First-principles data

[B2GP-PLYP-D3(BJ)//ωB97X-D3(BJ)] CF + I channel of gas-phase CFI dissociation (remark: not checked against measurements): bond dissociation energy at 0 K = 1.84 eV
[r2SCAN-D4//ωB97X-D3(BJ)] gas-phase dissociation GeCl2(OMe2) → GeCl2 + Me2O (remark: not checked against measurements): bond dissociation energy at 0 K = 0.68 eV
[PBE0-D3(BJ)//ωB97X-D3(BJ)] the gas-phase dissociation Zr(NEtMe)2 → Zr(NEtMe) + NEtMe (remark: not checked against measurements; a ground state's spin is unsure): bond dissociation energy at 0 K = 3.88 eV
[CCSD(T)//ωB97X-D3(BJ)] C2H3F + F channel of gas-phase CHF2CH2 dissociation, parent molecule: 2,2-difluoroethyl radical (remark: not checked against measurements): bond dissociation energy at 0 K = 2.23 eV